DFT results

alpha-TiCr₂, Cr-site Si (Si_{Cr}), 1 in 16 / LDA / density of states within about 0.4 eV of the Fermi level 0.845 states/eV per atom
PtPdNi2Ge4 [Pm], Zn substituting for Pt, 1 in 4 / r²SCAN+SOC / density of states within about 0.4 eV of the Fermi level 0.326 states/eV per atom